DFT results

With PBEsol, we obtain for MgYAg (P-62m) a mean density of states in a window of roughly ±0.2 eV centred on EF of 0.874 states/eV per atom. With PBE, we obtain for the (11-20) face of Mo3CrN4 (P-6m2) (t_film = 5.6 Å) (remark: doubtful) a nearest-neighbor distance averaged over all atoms of 2.023 angstrom, a slab thickness d between the centres of the outermost atoms of 4.161 angstrom and a minimum nearest-neighbour distance of 1.927 angstrom. With LDA, we obtain for an ultrathin sheet of ZrTiSe3Te (Pm) (2 monolayers) (remark: doubtful) a work function φ of 5.31 eV. With PBE, we obtain for the (100) face of FeCl2 (P4_2/mnm) (t_film = 11.9 Å) (remark: not the ground state) a nearest-neighbor distance averaged over all atoms of 2.368 angstrom, a slab thickness d between the centres of the outermost atoms of 11.94 angstrom and a minimum nearest-neighbour distance of 2.362 angstrom.